According to HSE, AuSn2 (R-3m) (+2.25% shear strain between [11-20] and [0001]) (remark: doubtful) has a strain energy of 0.682 meV per atom and a shearing stress of 0.392 GPa.

According to PET-OMAD-S (machine-learned potential), MgCd2S3 (P-3m1) (-0.5% biaxial strain in the (0001) plane) has a strain energy of 0.402 meV per atom and a mean biaxial stress (tension positive) of -0.684 GPa.

At the r²SCAN level, Al4SiGe3P4 (Cm) (+2% biaxial strain in the (001) plane, other dimensions held) shows a strain energy of 10.66 meV per atom and a mean biaxial stress (tension positive) of 3.859 GPa.

According to PET-OMat-S+D3(BJ) (machine-learned potential), YWN3 (R3c) (-1% uniaxial strain along [11-20]) has a strain energy of 0.681 meV per atom and a longitudinal stress in uniaxial tension (+) or compression (−) of -1.953 GPa.

At the GGA-PBEsol level, KTl2InBr4 (P2/m) (-2.4% biaxial strain in the (100) plane, other dimensions held) shows a strain energy of 5.488 meV per atom and a mean biaxial stress (tension positive) of -1.103 GPa.

At the PET-OMat-S (machine-learned potential) level, CoNi3Ga4Ge4 (I-42m) (-3.6% uniaxial strain along [110]) shows a strain energy of 7.992 meV per atom and a longitudinal stress in uniaxial tension (+) or compression (−) of -4.747 GPa.

At the LDA level, BeHg3TeS3 (R3m) (-0.8% uniaxial strain along [1-100]) shows a strain energy of 0.294 meV per atom and a longitudinal stress in uniaxial tension (+) or compression (−) of -0.414 GPa.

At the r²SCAN level, SnSi2 (P3m1) (+2.4% biaxial strain in the (0001) plane) shows a strain energy of 13.89 meV per atom and a mean biaxial stress (tension positive) of 3.601 GPa.

According to rVV10, 3R graphite (carbon) (+1% uniaxial strain along [11-20]) has a strain energy of 2.759 meV per atom and a longitudinal stress in uniaxial tension (+) or compression (−) of 9.834 GPa.

According to HSE, MgHg6Se5Te2 (R3m) (-2.4% biaxial strain in the (0001) plane) has a strain energy of 9.160 meV per atom and a mean biaxial stress (tension positive) of -2.012 GPa.

At the PET-OMat-S (machine-learned potential) level, Al3PAsSb (C222) (-3% uniaxial strain along [010]) shows a strain energy of 4.380 meV per atom and a longitudinal stress in uniaxial tension (+) or compression (−) of -1.794 GPa.

According to SG4, Al3PAs2 (I-4m2) (-1% biaxial strain in the (001) plane) has a strain energy of 1.611 meV per atom and a mean biaxial stress (tension positive) of -1.152 GPa.

At the CHGNet 0.3.0 (machine-learned potential) level, CaZrGeO5 (C2/c) (+0.8% biaxial strain in the (001) plane) shows a strain energy of 0.835 meV per atom and a mean biaxial stress (tension positive) of 1.158 GPa.

At the PET-MAD-S 1.6 (machine-learned potential) level, Ge7C (Amm2) (+0.8% biaxial strain in the (001) plane) shows a strain energy of 1.042 meV per atom and a mean biaxial stress (tension positive) of 1.041 GPa.

According to r²SCAN, KIF2 (P63/mmc) (-1.5% biaxial strain in the (10-10) plane) has a strain energy of 1.106 meV per atom and a mean biaxial stress (tension positive) of -0.468 GPa.

At the SevenNet-0 (machine-learned potential) level, YZr2N3 (I4/mmm) (+0.5% biaxial strain in the (001) plane) shows a strain energy of 0.951 meV per atom and a mean biaxial stress (tension positive) of 2.326 GPa.